First-principles data

## α-cristobalite SiO2(101) with 4.9 single silanols per nm², reaction O-SiH3* + N2O → O-SiH2(OH)* + N2 (oxidant's insertion; following O-H* + SiH3(NiPr2) → O-SiH3* + HNiPr2; the grafted Si is bonded to one O of the surface), 1.63 nm² cell
r²SCAN+rVV10 results
remark: not checked against measurements
E_ads of the unreacted molecule (negative = bound): -0.30 eV
ΔE_rxn from the separated reactants to the separated products: -4.07 eV
overall reaction energy at the best site found, separated reactants to separated products: -4.32 eV
energy of reaction from isolated reactants to adsorbed products, before any product desorbs: -4.23 eV
E_des of the gaseous product: 0.17 eV

## Si(111):H (1 H per top Si), etch step (*Si)GeCl3 + HCl(g) → *SiH + GeCl4(g) (HCl breaking the last Ge-Si back bond), 1.15 nm² surface cell
HSE06-D3(BJ)//r²SCAN+rVV10 results
remark: not checked against measurements
adsorption energy ΔE_ads of the unreacted species (more negative = more strongly bound): -0.26 eV
ΔE (separated reactants → separated products): 0.46 eV
ΔE_rxn from isolated reactants to adsorbed products (before desorption): 0.03 eV
desorption energy of the gas-phase product: 0.42 eV

## Si(001)-(2×1)-H surface, reaction GeH2(g) + H* → GeH3* (insertion in a surface bond) at a surface Ge atom next to Ge, 2.36 nm² surface cell
r²SCAN+rVV10 results
remark: not checked against measurements
E_ads of the unreacted molecule (negative = bound): -1.08 eV
ΔE_rxn from the separated reactants to the product: -2.39 eV

## Ge(110) surface covered with adsorbed hydrogen, reaction Si3H8(g) + H* → SiH3* + Si2H6(g) (exchange with a surface group; the two bonds swap partners) at a surface Ge atom, 1.36 nm² surface cell
rev-vdW-DF2//r²SCAN+rVV10 results
remark: not checked against measurements
E_ads of the unreacted molecule (negative = bound): -0.35 eV
ΔE_rxn from the separated reactants to the separated products: -0.30 eV
energy of reaction from isolated reactants to adsorbed products, before any product desorbs: -0.56 eV
E_des of the gaseous product: 0.26 eV